{"formula": "NiNbO4", "sg": "P2/c", "case": "(001) surface plane, 9.9 Å slab", "xc": "r2SCAN meta-GGA", "surface formation energy [J/m²]": 1.2}